Formula, Symmetry, Case, Method, Result
titanium telluride Ti₅Te₄, I4/m, -, GAM, density of states within about 0.2 eV of the Fermi level 0.804 states/eV per atom
1T-palladium diselenide, P-3m1, +3.6% shear deformation between [0001] and [1-100], AM05, density of states within about 0.2 eV of the Fermi level 0.413 states/eV per atom; mean Fermi velocity 5.763 10⁵ m/s; energy relative to the unstrained cell 1.806 meV/atom; shear stress 0.907 GPa
Ti₄AlSiC₂, P-6m2, -, rVV10, density of states within about 0.2 eV of the Fermi level 0.408 states/eV per atom
ordered Sn₀.₇₅Ge₀.₂₅, I-42d, at the lattice parameters of Sn₃Pb, HSE06, density of states within about 0.2 eV of the Fermi level 0.486 states/eV per atom
Mg₂La₂Sb₂N, I4/mmm, -, r2SCAN, density of states within about 0.2 eV of the Fermi level 0.323 states/eV per atom; shear modulus (Hill average) 40.92 GPa; Young's modulus (Hill average) 101.1 GPa; elastic constant C11 111.6 GPa; elastic constant C12 58.94 GPa; elastic constant C13 24.56 GPa
Hf4C3N, Cmmm, -, r2SCAN, density of states within about 0.2 eV of the Fermi level 0.146 states/eV per atom; shear modulus (Hill average) 210.0 GPa; Young's modulus (Hill average) 497.8 GPa; Poisson's ratio (Hill average) 0.185; longitudinal speed of sound in a polycrystal 6.468 km/s; transverse speed of sound in a polycrystal 4.020 km/s
Ti-Mn-Fe compound TiMnFe₄, F-43m, -, PBEsol, density of states within about 0.2 eV of the Fermi level 0.849 states/eV per atom; spin polarisation near the Fermi level 16.40 %; largest spin moment on one atom 3.186 μB
VPtSe₂Te₂, P-3m1, at the lattice parameters of TaPtSe₂Te₂, rVV10, density of states within about 0.2 eV of the Fermi level 0.538 states/eV per atom; spin polarisation near the Fermi level 73.52 %; shear modulus (Hill average) 12.81 GPa; Young's modulus (Hill average) 33.48 GPa; elastic constant C11 86.35 GPa; elastic constant C12 44.38 GPa